Simulation summary

With rev-vdW-DF2, we obtain for Cl$_2$O (dichlorine oxide) (No. 44) a mass per unit volume of 2.02 g cm⁻³ and an E$_{compound}$ − E$_{competing}$ phases of 297 meV/atom.
Calculations on VWSi4N8 (Pmma) with r²SCAN yield a calculated energy gap of 0.09 eV.
With HSE06, we obtain for Zr3WS8 (P312) (carriers: holes) a hole mass m$_h$ along the lowest-mass direction with the HSE06 hybrid functional of 0.37 m_e, an assured valence-band density of states effective mass at the HSE06 level of 0.59 m_e, a hole Fermi surface complexity factor (HSE06) of 1.3, an assured hole Fermi surface complexity factor (HSE06) of 1.1 and a HSE06 minimum direct VB1–VB2 splitting near the VBM of 0.67 eV.
With r²SCAN, we obtain for MgAuAl (P4/nmm) a second-largest principal plasma energy ħω_p as a fraction of the largest of 1, a solar absorptance of a flat surface of 25 %, a visible light transmission (VLT) at 10 nm film thickness of 33 %, a −ε′/ε″ (300 nm) of 1.26, a reflectivity at 300 nm of 67 % and a reflectivity difference ΔR between polarisations at λ = 300 nm of 1 points.
Calculations on CaDyTiNbO4N2 (P21) with r2SCAN with the gap of HSE06, with independent particles yield an Im(ñ) of the film at 193 nm of 1.21 and a film refractive index at 193 nm of 2.20.
Calculations on ScO (scandium monoxide) (No. 225) with PBEsol yield a logarithmic average phonon frequency ω$_{log}$ of 23.9 meV, a London penetration depth λ$_L$ in the clean limit of 36 nm, a clean-limit coherence length of 28 nm, a relative spread of the superconducting gap Δ$_k$ across the Fermi surface of 61 % and an electron–phonon coupling constant times mean square phonon energy of 958 meV².
With r2SCAN+rVV10, we obtain for Mo$_8$BS$_{16}$Cl$_3$ (No. 155) a magnetic moment of 0.00 μB per atom.
With an optimally tuned hybrid with spin-orbit coupling, we obtain for Li$_3$Ba$_2$AgTe$_4$ (No. 26) a calculated energy gap of 2.73 eV.
With r2SCAN+rVV10, we obtain for Ag$_2$CdSiTe$_4$ (No. 121) a shear modulus of 14 GPa and a modulus of elasticity in tension of 38 GPa.
With r²SCAN, we obtain for Ti$_6$O$_9$(BO$_3$)N (No. 174) a maximum electromechanical coupling coefficient k_t² of 0.0 %, a d$_{33}$,max of 0.7 pC/N, a largest e$_{33}$ over all crystal orientations of 0.10 C/m², a largest transverse piezoelectric stress coefficient e$_{31}$,f of a film clamped in plane of 0.14 C/m², a largest g$_{33}$ over all crystal orientations of 3.4 mV m/N and a highest thin-film figure of merit for energy harvesting (e31,f²/ε) of 0.1 GPa.
Calculations on CaMg$_2$N$_2$ (calcium magnesium nitride) (No. 164) with r²SCAN yield an average volume per atom of 13.0 A^3/atom.
With r²SCAN, we obtain for CaAg$_2$Si$_2$ (No. 139) (spin-orbit: if heavy) a r2SCAN electron-phonon resistivity at 300 K in the lowest-resistivity direction, including any SOC correction of 6.80 μΩ cm, a ratio of worst-direction to best-direction resistivity in r2SCAN, after any SOC correction of 1.58, a r2SCAN Ziman electron-phonon resistivity at 77 K, SOC-corrected where applicable of 1.18 μΩ cm, a temperature coefficient of the phonon-limited resistivity at 300 K (r2SCAN, with any spin-orbit correction) of 0.382 % per K, a r2SCAN Drude scattering time τ of electrons at 300 K, including any SOC correction of 17.8 fs and a Drude plasma energy at the r2SCAN level, with any correction for the spin-orbit interaction of 5.53 eV.
Calculations on Li$_7$V$_2$O$_6$F$_3$ (No. 63) with r2SCAN+U (remark: the magnetic order is undecided) yield a largest atomic magnetic moment of 0.74 μ_B, a saturation magnetisation μ_0M_s of 0.13 T and a lowest energy among non-FM spin configurations, referenced to FM of -1 meV per magnetic atom.
Calculations on Zr$_6$Ti$_2$Re (0001) (No. 148) with r²SCAN yield a surface energy γ of 1.61 J/m².
With r²SCAN, we obtain for CuSi$_2$BAs$_4$ (103) (No. 82) a surface energy γ of 0.83 J/m².
Calculations on ScGa$_2$O$_4$ (No. 12) (temperature: 300) with Boltzmann equation in PET-MAD, on a structure that the potential relaxed and DFT didn't yield a coherence (tunnelling) conductivity normalised to total κ$_L$ at 300 K (BTE, MLIP force constants) of 1.55 %, a relative contribution of four-phonon processes to the scattering of heat-carrying modes at 300 K, from the Boltzmann transport equation with a machine-learned potential of 4.1 %, a phonon mean free path at 50% cumulative lattice thermal conductivity at 300 K (BTE, machine-learning potential) of 85.1 nm, a κ$_{ph}$(300 K) along a from Boltzmann transport with a machine-learned force field of 9.83 W/mK, a lattice thermal conductivity κ$_b$ at 300 K from BTE calculations with an ML potential of 31.14 W/mK and a lattice thermal conductivity along the c axis at 300 K (BTE, MLIP) of 10.63 W/mK.
With r2SCAN+rVV10, we obtain for the (100) surface of NaPrSnSe3 (Imm2) a surface energy γ of 0.45 J/m².
Calculations on CaGe5(P2Se6)3 (P1) with r2SCAN+rVV10 yield an average volume per atom of 25.1 A^3/atom.
With r2SCAN with independent particles and G0W0's gap, at long wavelengths, we obtain for Sn$_4$O$_7$ (No. 84) (gap: G0W0, wavelength: 589, thickness: 500) a long-wavelength refractive index (IPA) of 2.11 and a static birefringence Δn (IPA) of 0.191.
With Boltzmann equation in the hybrid HSE06, we obtain for K2I4O11 (P1) (temperature: 300) a phonon ⟨Γ/ω⟩ at 300 K (HSE06, BTE) of 10.07 %.
With r²SCAN, we obtain for Ti$_3$Re (No. 225) a shear modulus of 29 GPa and a modulus of elasticity in tension of 83 GPa.
With HSE06, we obtain for Na2AgAuO4 (P2/m) (temperature: 300) a c-axis lattice thermal conductivity at 300 K from the Boltzmann transport equation with HSE06 of 3.66 W/mK.
Calculations on Ca$_2$Pt$_3$O$_8$ (No. 166) (temperature: 300) with r²SCAN yield a phonon thermal conductivity κ$_{ph}$ in the direction where it is highest, from the Boltzmann equation with r2SCAN at 300 K of 32.43 W/mK, a Tr(κ$_L$)/3 of the isotopically pure material at 300 K (BTE, r2SCAN functional) of 27.26 W/mK, a four-phonon (4ph) share of scattering among the phonons responsible for heat transport at 300 K from the Peierls–Boltzmann equation in r2SCAN of 2.9 %, a Λ at κ$_{cum}$/κ$_L$ = 0.5 (r2SCAN phonon BTE, 300 K) of 116.4 nm, a r2SCAN-BTE κ$_l$ ∥ a at 300 K of 32.43 W/mK and a κ$_L$ along b at 300 K (r2SCAN, phonon BTE) of 32.43 W/mK.
With r²SCAN, we obtain for the (210) surface of LaLu(BO3)2 (P21/m) an ionization potential (IP) of 6.20 eV.